DFT results

compound, system, theory, remark, ionization energy [eV]
Ge4P2BrCl, sheet, DFT (PBEsol), doubtful, 5.39